First-principles data

| crystal | symmetry | system | theory | remark | result |
|---|---|---|---|---|---|
| AlTa2C | P6_3/mmc | potassium diffusion via vacancies, occupying the Al lattice site, associated with a missing Al atom | DFT-r2SCAN | - | magnetic moment of K (at the transition state) 0 μB; relaxation volume (at the transition state) 13.3 Å³; shortest K-Ta distance (at the transition state) 2.77 Å; shortest K-Al distance (at the transition state) 3.08 Å |
| vanadium aluminium carbide | P6_3/mmc | potassium substituting for aluminum (K_{Al}) | DFT-r2SCAN | - | magnetic moment of K 0 μB; relaxation volume 13.5 Å³; shortest K-V distance 2.81 Å; shortest K-Al distance 2.97 Å |
| Al3Ni2 | P-3m1 | potassium diffusion via vacancies, occupying the Ni lattice site, associated with a missing Ni atom | DFT-r2SCAN | in the lowest pair an atom of Al has filled the Ni vacancy and left its own site empty | magnetic moment of K (in the lowest state) 0 μB; relaxation volume (in the lowest state) 17.8 Å³; shortest K-Al distance (in the lowest state) 2.86 Å; shortest K-Ni distance (in the lowest state) 3.15 Å |